DFT results

1. příbramite (CuSbSe2) (Pnma): DSH calculated bandgap energy 1.29 eV [measured: optical gap = 1.05 eV]
2. trigonal CsGeTlCl6 (P312): HSE calculated bandgap energy 2.47 eV
3. rhombohedral InAlS3 (R3m), (0001) plane strained biaxially by +0.75%: HSE06+D3(BJ) calculated bandgap energy 2.78 eV
4. monoclinic Ca3MgPAsI2 (Pm): HSE calculated bandgap energy 2.08 eV